DFT results

With WC, we obtain for CsLaSTe (R3m, #160) a formation energy of -1.7 eV per atom.
Calculations on CuHg2GaSe3S (P1) with vdW-DF-cx yield a formation energy of -0.4 eV per atom.